Simulation summary

At the HSE06+D3 level, Cu₂HgIn₂S₅ (C222₁, #20) shows a calculated E_gap of 1.13 eV.